First-principles data

At the r²SCAN-D4//ωB97X-D3(BJ) level, the gas-phase dissociative electron attachment e⁻ + NbF4(OtBu) → NbF3(OtBu) + F⁻ (remark: not checked against measurements) shows a thermochemical threshold at 0 K of 2.31 eV.
According to r²SCAN-D4//ωB97X-D3(BJ), the gas-phase dissociative electron attachment e⁻ + SbMe2(NiPr2) → SbMe2⁻ + NiPr2 (remark: not checked against measurements) has a thermochemical threshold at 0 K of 1.15 eV.
According to PBE0-D3(BJ)//ωB97X-D3(BJ), the gas-phase dissociative ionization e⁻ + MoO2Cl(NMe2) → MoO2Cl + NMe2⁺ (rearranged) + 2 e⁻ (remark: not checked against measurements) has a thermochemical threshold at 0 K of 9.50 eV.
At the ωB97M-V//ωB97X-D3(BJ) level, the gas-phase dissociative electron attachment e⁻ + Ru(vtms)(CO)4 → Ru(vtms)(CO)3⁻ (rearranged) + CO (vtms: vinyltrimethylsilane) (remark: not checked against measurements) shows a thermochemical threshold at 0 K of -0.39 eV.
According to r²SCAN-D4//ωB97X-D3(BJ), the gas-phase dissociative ionization e⁻ + MnCp(CO)(PH3) → Mn(CO)(PH3)⁺ + Cp + 2 e⁻ (remark: not checked against measurements; a ground state's spin is unsure) has a thermochemical threshold at 0 K of 9.72 eV.
According to CCSD(T)//ωB97X-D3(BJ), the gas-phase dissociative electron attachment e⁻ + Si(iBu)Cl3 → Si(iBu)Cl2 + Cl⁻ (remark: not checked against measurements) has a thermochemical threshold at 0 K of 1.25 eV.
According to r²SCAN-D4//ωB97X-D3(BJ), the gas-phase dissociative electron attachment e⁻ + Y(NH2)(OEt)2 → Y(NH2)(OEt)⁻ + OEt (remark: not checked against measurements; a structure keeps a stray imaginary mode) has a thermochemical threshold at 0 K of 3.96 eV.
At the PBE0-D3(BJ)//ωB97X-D3(BJ) level, the gas-phase dissociative ionization e⁻ + Ti(OMe)3(SMe) → Ti(OMe)3 + SMe⁺ (rearranged) + 2 e⁻ (remark: not checked against measurements) shows a thermochemical threshold at 0 K of 10.82 eV.